{"formula": "Tl2Ga2Se3Te", "sg": "No. 160", "case": "ε_biax = +0.8% in the (0001) plane", "xc": "r2SCAN+D3(BJ)", "computed smallest direct gap [eV]": 0.322}
{"formula": "Sc2In2Se5S", "sg": "Cm", "case": "on the lattice of Y2In2Se5S", "xc": "HSE06+D3(BJ)", "computed smallest direct gap [eV]": 1.387}
{"formula": "Cs2Rb2CdP2", "sg": "R-3m", "case": "on the lattice of Cs2K2CdP2", "xc": "r2SCAN", "computed smallest direct gap [eV]": 1.275}
{"formula": "SrV2O6", "sg": "No. 12", "xc": "r2SCAN", "computed smallest direct gap [eV]": 2.961}